ZnCrPO5 (P-1), neutral vacancy on the Zn sublattice, supercell size: 32 atoms by r2SCANh => calculated maximum gap around the Fermi energy 1.732 eV, calculated E_LUMO − E_HOMO 0.877 eV, net magnetic moment of the simulation cell (spin only) 0.000 μ_B, highest spin moment of any atom 2.501 μ_B